Formula, Case, Functional, Remark, Result
Mo(CO)₆ adsorbed on the Mo(110) surface precovered with 4.6 × 10^14 NH/cm², 1.75 nm² cell, RPBE//rev-vdW-DF2, the same calculation in rev-vdW-DF2 missed its lab check on clean surfaces, "E_ads (negative if bound) -1.77 eV; E_ads − E_ads(clean surface), positive if weaker 0.29 eV"
"AsH₃ on hydroxylated wz-ZnO(101̄0) (3.0 terminal OH, 3.0 bridging OH, 3.0 H₂O per nm²)", "coverage 0.75 per nm², intact", rev-vdW-DF2//r²SCAN+rVV10, not checked against measurements, adsorption energy E_ads (negative = exothermic) -0.26 eV
"WF6 adsorbed on hydroxylated monoclinic HfO2(001), with 7.6 bridging OH per nm²", "coverage 0.95 per nm², intact", RPBE-D3//r²SCAN+rVV10, not checked against measurements, adsorption energy E_ads (negative = exothermic) -0.71 eV
"Co(CO)₃(NO) adsorbed at the fluorinated (0001) face of α-Al₂O₃, 15.3 bridging F per square nanometre", "coverage 0.73 per nm², intact", HSE06-D3//r²SCAN+rVV10, not checked against measurements, adsorption energy E_ads (negative = exothermic) -0.46 eV
"adsorbed CH₃F on alpha-quartz SiO₂(0001), 9.7 geminal SiOH/nm²", "coverage 0.70 per nm², intact", RPBE-D3//r²SCAN+rVV10, the same calculation in r2SCAN+rVV10 missed its lab check, adsorption energy E_ads (negative = exothermic) -0.20 eV
"SiF₂ on MnP-type RhSi(011), Si-terminated, in the b < a < c axis setting", -, r²SCAN+rVV10//rev-vdW-DF2, the same calculation in rev-vdW-DF2 missed its lab check, "E_ads (negative if bound) -2.94 eV; formation energy relative to HF(g), SiH₄(g) and H₂(g) -3.79 eV"
Al(CH₃)₂Cl* on Al-terminated RuAl(100), -, optB88-vdW//rev-vdW-DF2, the same calculation in rev-vdW-DF2 missed its lab check, "E_ads (negative if bound) -1.79 eV; E_f (vs. Al(s), CH₄(g), HCl(g), H₂(g)) -1.86 eV"
"aniline adsorbed on TiN(111), with a full layer of NH in the places of the next N", "coverage 1.08 per nm², intact", r²SCAN+rVV10, not checked against measurements; an idealized termination, adsorption energy E_ads (negative = exothermic) -0.60 eV
Ru(acac)3 adsorbed on β-Si3N4(0001) with 6.0 F and 6.0 NH per nm², "coverage 0.67 per nm², intact", HSE06-D3//r²SCAN+rVV10, not checked against measurements, adsorption energy E_ads (negative = exothermic) -0.76 eV
NO/Ru(0001), -, optB88-vdW//rev-vdW-DF2, the same calculation in rev-vdW-DF2 missed its lab check, "E_ads (negative if bound) -2.79 eV; formation energy relative to NH₃(g), H₂O(g) and H₂(g) 1.30 eV"
"GaMe3 adsorbed on Si0.5Ge0.5(100)-(2×1), with one Cl on each dimer atom", "coverage 0.82 per nm², intact", RPBE-D3//r²SCAN+rVV10, "not checked against measurements; one random arrangement of the alloy; at best metastable, as a reacted form is lower in r2SCAN+rVV10", adsorption energy E_ads (negative = exothermic) -0.31 eV
SF₆ on clean β-Ga₂O₃(010), "coverage 0.73 per nm², intact", r²SCAN+rVV10, "not checked against measurements; the surface is metastable, as it has a lower form", adsorption energy E_ads (negative = exothermic) -0.47 eV